Cu2SiSe3 (Cc, No. 9) ((100) biaxial strain, ε = +3%) was studied in DFT-HSE06, where its calculated smallest direct gap equals 1.207 eV and its median energy of the optical transitions equals 4.599 eV. Within optB88-vdW, caesium hexafluorotantalate (R-3, No. 148) is found to have a calculated smallest direct gap of 6.584 eV.